Calculated properties

Task: estimate the r2SCAN result for K2CuAgHf2Se6 in Amm2.
Answer: ΔEf -1.2 eV per atom

Q: What does PET-OMat-S (machine-learned potential) give for UPb in P4/mmm (remark: doubtful: it relaxed to a cell whose proportions differ from the given one's by over 8%)?
A: The ΔEf is 0.3 eV per atom.
In the lab, UPb (phase not stated) shows a formation enthalpy of -37.6 kJ/mol (298 K).

Task: estimate the r²SCAN-L result for Y4PdPtAl2 in Pmm2 (remark: doubtful: it includes the strain energy of another functional's geometry).
Answer: ΔEf -0.8 eV per atom

Q: What does r2SCAN give for ditungsten nitride in P42/mnm?
A: The ΔEf is 0.0 eV per atom.
In the lab, W2N (Fm-3m) shows a formation enthalpy of -17 kcal/mol, or -0.246 eV/atom (298 K).

Q: What does PET-MAD-S 1.6 (machine-learned potential) give for Hg2C in Fm-3m?
A: The ΔEf is 1.6 eV per atom.

Q: What does r2SCAN give for cubic rubidium cadmium fluoride in Pm-3m?
A: The ΔEf is -2.7 eV per atom.

Q: What does PBEsol give for Cr4FeIr4 in Imm2?
A: The ΔEf is -0.1 eV per atom.

Task: estimate the vdW-DF2 result for YIrP in P-6m2.
Answer: ΔEf -1.1 eV per atom

Task: estimate the r²SCAN+D3(BJ) result for CHN in I4mm.
Answer: ΔEf 0.3 eV per atom

Task: estimate the HSE06 result for Ca2Al3GaSe8 in Pm.
Answer: ΔEf -1.3 eV per atom

Q: What does PET-OMAD-S (machine-learned potential) give for K3NaAu2As2 in Pm?
A: The ΔEf is -0.5 eV per atom.

Q: What does PBEsol give for Ag4Bi3SbO4S4 in I4mm?
A: The ΔEf is -0.7 eV per atom.

Q: What does RPA@r²SCAN give for YCuO3 in Pm-3m?
A: The ΔEf is -2.0 eV per atom.

Q: What does r²SCAN+SOC give for Sc4AgCu2Zn in R-3m?
A: The ΔEf is -0.3 eV per atom.

Task: estimate the LDA result for YPd2Zn in Pmma (remark: doubtful: it includes the strain energy of another functional's geometry).
Answer: ΔEf -0.6 eV per atom

Q: What does MACE-MPA-0 (machine-learned potential) give for Li2HSbS4 in P1?
A: The ΔEf is -0.6 eV per atom.

Task: estimate the BEEF-vdW result for Ga4Bi3N in Pm-3m.
Answer: ΔEf 0.6 eV per atom

Q: What does SevenNet-l3i5 (machine-learned potential) give for Fe3Au8 in C2/m (remark: doubtful: it relaxed to a cell whose proportions differ from the given one's by over 8%)?
A: The ΔEf is 0.1 eV per atom.

Task: estimate the r²SCAN+D3(BJ) result for C12H8AgN5Se3 in C2.
Answer: ΔEf 0.2 eV per atom

Q: What does LDA give for CaRuO4 in I41/amd (remark: doubtful: it includes the strain energy of another functional's geometry)?
A: The ΔEf is -1.9 eV per atom.

Q: What does r2SCAN give for Si2AsP in Amm2?
A: The ΔEf is 0.1 eV per atom.

Task: estimate the r2SCAN result for InGa3As3Sb in R3m.
Answer: ΔEf -0.3 eV per atom

Task: estimate the r2SCAN result for orthorhombic Ti3Sn.
Answer: ΔEf -0.3 eV per atom

Task: estimate the rev-vdW-DF2 result for CaPbTl2Se2Cl2 in R3m.
Answer: ΔEf -1.2 eV per atom

Q: What does vdW-DF give for AgTi7 in Fm-3m?
A: The ΔEf is 0.1 eV per atom.

Task: estimate the r²SCAN-L result for TaNb2WTe8 in Imm2 (remark: doubtful: it includes the strain energy of another functional's geometry).
Answer: ΔEf -0.4 eV per atom

Q: What does r2SCAN give for Ta3W2Mo3 in Pmmm?
A: The ΔEf is -0.1 eV per atom.

Task: estimate the LAK result for Mg2Hg2BeZn3S8 in Pm (remark: doubtful: it includes the strain energy of another functional's geometry).
Answer: ΔEf -0.9 eV per atom

Task: estimate the r²SCAN+rVV10 result for V3AlN2 in P63/mmc.
Answer: ΔEf -1.0 eV per atom

Task: estimate the PBEsol result for Ba2Ca2LiZn in Amm2.
Answer: ΔEf 0.0 eV per atom

Q: What does SevenNet-0 (machine-learned potential) give for Hf4Pt3Pd in Pm?
A: The ΔEf is -1.0 eV per atom.

Task: estimate the PET-OMat-S (machine-learned potential) result for Ca5S4Se in C2/m.
Answer: ΔEf -2.1 eV per atom